Zr substituting for N in an isolated β-ZrNCl monolayer by HSE06 (remark: the same atoms are lower as another defect; a carrier spreads over the cell; such sites, shapes and spins missed their lab check) → net spin moment (charge 0) 1 μB
V_O with 2 N substituting for 2 adjacent O, near the amorphous HfO$_2$/amorphous In$_2$O$_3$ interface, 5.4 Å into the amorphous HfO2 from interface 1 by HSE06 (remark: one site in one model) → net spin moment (charge state +1) 1 μB, largest Hirshfeld spin of one atom, on N (charge state +1) 0.39 μB